First-principles data

compound & space group & system & functional & strain energy per atom [meV per atom] & mean in-plane normal stress in the tension-positive convention [GPa] \\
\hline
CdZnSeTe & R3m & -1.6% biaxial strain in the (0001) plane & PET-MAD-S 1.6 (machine-learned potential) & 4.244 & -1.506 \\